Computed values

When the reaction Sn(NMe2)4 → Sn(NMe2)3* + NMe2* (dissociative adsorption) on monoclinic ZrO₂(-111), bare (computational cell spanning 1.33 nm^2) is calculated with r2SCAN+rVV10 (remark: this method missed its lab check on barriers), the activation energy from the adsorbed state is 0.37 eV, the relative energy of the TS (separated reactants = 0) is -2.93 eV, the reverse barrier is 0.01 eV and the maximum cumulative rise in energy from any state to a later one on the reaction profile, net of any dips is 0.37 eV.

We ran RPBE//r2SCAN+rVV10 on the reaction N-H* + Si3H8 → N-SiH2(SiH3)* + SiH4 (first ligand exchange) on NH₂/NH-terminated β-Si₃N₄(0001) (6.0 and 6.0 nm⁻², respectively) (computational cell spanning 1.50 nm^2) (remark: r2SCAN+rVV10 missed its lab check on barriers; a higher saddle may lie on the way; the saddle covers only part of the step) and found that its activation energy from the adsorbed state is 1.49 eV, its relative energy of the TS (separated reactants = 0) is 1.93 eV, its reverse energy barrier from the product state before desorption is 1.71 eV and its overall barrier for reaction and desorption, taken as the largest uphill energy difference from any earlier to any later state is 1.93 eV.

When the ligand transfer O* + CCl4 → O-CCl3* + Cl*, which hands Cl to a top Ti atom (originally bonded to 5 O) on bare anatase TiO2(101) (1.55 nm² cell) is calculated with r2SCAN+rVV10 (remark: not checked against measurements; the saddle may be that of another motion), the activation energy from the adsorbed state is 1.26 eV, the transition-state energy vs. reactants at infinite separation is 0.67 eV, the reverse barrier is 2.39 eV and the effective activation energy E_a,eff (largest uphill climb from any state to a later one) is 1.26 eV.

When the reaction Si-O + H2 → Si-H + H-O of one molecule with one Si-O bond in amorphous MgSiO3 (mean over 3 typical bonds) is calculated with r2SCAN on r2SCAN+rVV10 geometries (remark: barely checked against measurements; a learned potential made the glass; probably about 0.2 eV too low, to judge by coupled cluster on molecules; the search is unsure in glasses with a metal; at some sites a higher saddle may lie on the way; at some sites it includes the molecule's move from another atom, where it may react more easily), the ΔE‡ relative to the molecule's lowest minimum beside the bond is 2.07 eV.

When the reaction AsH2* → AsH* + H* (decomposition of an adsorbed fragment; the group's H moves to a surface P atom that is three or more bonds from its site) at two bonded surface atoms (In-AsH2 and P-H) on otherwise clean InP(110) (1.47 nm² cell) is calculated with HSE06-D3(BJ)//r2SCAN+rVV10 (remark: r2SCAN+rVV10 missed its lab check on barriers), the activation energy is 1.23 eV and the reverse barrier is 0.62 eV.

We ran rev-vdW-DF2//r2SCAN+rVV10 on the etch step (*Si)GeF3 → *SiF + GeF2(g) (GeF2 leaving) on (111) surface of silicon with every outermost atom terminated by a single hydrogen atom (lateral cell size: 1.15 nm²) (remark: r2SCAN+rVV10 missed its lab check on barriers) and found that its activation energy is 0.92 eV.

We ran rev-vdW-DF2//r2SCAN+rVV10 on the etch step (*O)2SiF2 + HF(g) + NH3(g) → (*O)SiF3 + *OH + NH3(g) (HF breaking the Si-O back bond, with NH3 as the proton's relay; once the site has reacted with 1 HF) on a-SiO₂ surface at a coverage of 4.1 F nm⁻² (at the Si atom initially bonded to two F (1.56, 1.57 Å) and two O (1.60, 1.60 Å), 1.60 Å bond cleaved, 1.45 nm² surface cell) (remark: r2SCAN+rVV10 missed its lab check on barriers; one patch of a glass that a learned potential made; one site of one small amorphous model; the surface is metastable, as it has a lower form) and found that its reaction barrier with an intermediate as the reference is 0.28 eV, its relative TS energy (separated reactants = 0) is -1.04 eV, its activation barrier in the backward direction from an intermediate is 0.43 eV and its overall reaction barrier, taken as the greatest climb from any state to a later one on the energy profile including desorption is 0.84 eV.

When the etch step (*Ge)(*GeH)Ge(OH)2 + H2O(g) + NH3(g) → (*Ge)Ge(OH)3 + *GeH2 + NH3(g) (H2O breaking the Ge-Ge chain bond, with NH3 as the proton's relay; once the site has reacted with 1 H2O) on (110) surface of germanium with every outermost atom terminated by a single hydrogen atom (lateral cell size: 1.36 nm²) is calculated with HSE06-D3(BJ)//r2SCAN+rVV10 with a ωB97M-V cluster correction (remark: r2SCAN+rVV10 missed its lab check on barriers), the activation energy from the adsorbed state is 1.84 eV, the relative TS energy (separated reactants = 0) is 0.93 eV and the backward activation energy E_a,b (adsorbed products as reference) is 0.73 eV.

We ran rev-vdW-DF2//r2SCAN+rVV10 on the reaction CCTBA → CO* + C11H10Co2O5* (dissociative adsorption) on bare Rh(111) facet (0.99 nm² simulation cell) (remark: r2SCAN+rVV10 missed its lab check on barriers; its electronic state is in doubt; r2SCAN+rVV10's magnetism here may be an artefact) and found that its activation energy from the adsorbed state is 0.07 eV and its saddle-point energy relative to the separated reactants is -4.06 eV.

When the reaction O-H* + ZrCl4 → O-ZrCl3* + HCl (first ligand exchange) on chlorinated α-Al₂O₃(0001) with 5.1 terminal Cl and 5.1 bridging OH per nm² (computational cell spanning 1.37 nm^2) is calculated with RPBE//r2SCAN+rVV10 (remark: r2SCAN+rVV10 missed its lab check on barriers), the activation energy from the adsorbed state is 2.96 eV, the relative energy of the TS (separated reactants = 0) is 3.88 eV and the reverse barrier, transition-state energy minus that of an intermediate is 0.49 eV.

When the etch step F2(g) → F (on a further Ge) + F (on a further Si), with the surface's Si-Ge and Ge-F parted, and Ge-F formed (the first reaction of F2 near the Si-Si back bond of (*Si)SiF3; once the site has reacted with 2 F2) on F-terminated Si₀.₅Ge₀.₅(100)-(2×1) surface with one F per dimer atom (near the site: one Si atom starts bonded to Si at 2.34, Si at 2.36, Si at 2.38, Ge at 2.40 Å, 1.22 nm² cell) is calculated with RPBE//r2SCAN+rVV10 (remark: r2SCAN+rVV10 missed its lab check on barriers; another bond may react more easily; one random arrangement of the alloy; the saddle may be that of another motion), the activation energy from the adsorbed state is 0.14 eV, the transition-state energy vs. reactants at infinite separation is 0.33 eV, the reverse barrier is 5.29 eV and the effective activation energy E_a,eff (largest uphill climb from any state to a later one) is 0.33 eV.

When the reaction H2S(g) → SH* + H* (dissociative adsorption; SH goes to the Ga atom and H to the Sb atom) at two bonded surface atoms (bare Ga and bare Sb) on clean GaSb(110) surface (1.58 nm² simulation cell) is calculated with RPBE//r2SCAN+rVV10 (remark: r2SCAN+rVV10 missed its lab check on barriers), the activation energy from the adsorbed state is 1.04 eV, the saddle-point energy relative to the separated reactants is 0.83 eV and the reverse barrier is 1.03 eV.

When the ligand transfer F* + AlCl2(CH3) → Cl* + AlFCl(CH3), which hands Cl to a top Hf atom (originally bonded to 5 F and 3 O) on fluorinated m-HfO₂(-111) with 18.3 F/nm² (in-plane supercell area: 1.31 nm2) is calculated with r2SCAN+rVV10 (remark: this method missed its lab check on barriers; a higher saddle may lie on the way; a lower path may exist; other bonds change too; the barrier may be largely the molecule's release from another site; the starting site has a lower form; the surface is metastable, as it has a lower form), the activation energy from the adsorbed state is 1.49 eV, the transition-state energy vs. reactants at infinite separation is 0.07 eV and the energy barrier of the back reaction from an intermediate is 0.18 eV.

We ran HSE06-D3(BJ)//r2SCAN+rVV10 on the etch step NF3(g) → 3 F (each on 1 Ga) + N (on 1 N), which frees N2, with the surface's Ga-N formed, and Ga-N and Ga-N parted (NF3 breaking its N-F bond) on clean GaN(10-10) surface (lateral cell size: 0.99 nm²) (remark: not checked against measurements) and found that its activation energy from the adsorbed state is 0.41 eV, its relative TS energy (separated reactants = 0) is 0.09 eV, its reverse barrier is 8.15 eV and its largest energy rise from any state to a later one on the reaction profile (overall barrier) is 0.41 eV.

When the reaction Ti(NMe2)4 → Ti(NMe2)3* + NMe2* (dissociative adsorption) on clean InAs(110) (1.57 nm² simulation cell) is calculated with rev-vdW-DF2//r2SCAN+rVV10 (remark: r2SCAN+rVV10 missed its lab check on barriers; a higher saddle may lie on the way; the saddle covers only a later part of the step), the activation energy from the adsorbed state is 0.54 eV, the saddle-point energy relative to the separated reactants is -0.46 eV and the maximum uphill energy along the reaction pathway, from any state to any later one is 0.54 eV.

When the etch step *OH + *OH → *O + H2O(g) (H2O forming from OH and a neighbouring OH; once the site has reacted with 2 HCl) on clean bixbyite In₂O₃(111) surface (lateral cell size: 1.78 nm²) is calculated with HSE06-D3(BJ)//r2SCAN+rVV10 (remark: not checked against measurements; the initial surface may have a lower form), the activation energy is 1.51 eV.

We ran PBE0-D3(BJ) on r2SCAN+rVV10 geometries on the reaction Ga-O + H2O → Ga-OH + H-O of one molecule with one Ga-O bond in amorphous InGaZnO4 (at one 1.84 Å bond picked as typical, with the attacked Ga bonded to 4 O, and the leaving O to 2 Ga and 1 Zn at angles of 118° and 122° to the bond) (remark: barely checked against measurements; a learned potential made the glass; other bonds change too; probably about 0.2 eV too low, to judge by coupled cluster on molecules; the search is unsure in glasses with a metal; includes the molecule's move from another atom, where it may react more easily; the attacked bond doesn't fully break) and found that its ΔE‡ relative to the molecule's lowest minimum beside the bond is 0.23 eV.

When the reaction SiH3(NiPr2) → SiH3* + NiPr2* (dissociative adsorption) on bare Al(111) facet (1.10 nm² simulation cell) is calculated with r2SCAN+rVV10 (remark: this method missed its lab check on barriers; a higher saddle may lie on the way; a lower path may exist), the activation energy from the adsorbed state is 1.02 eV, the saddle-point energy relative to the separated reactants is 0.50 eV, the reverse barrier is 0.08 eV and the maximum uphill energy along the reaction pathway, from any state to any later one is 1.02 eV.